ordered Al₀.₂₅In₀.₇₅S in No. 6 was studied in GGA-PBEsol (remark: doubtful: the cell and its end members may not have kept one structure), where its energy relative to the composition-weighted average of InS and AlS in their Pnnm forms equals 1.421 meV/atom.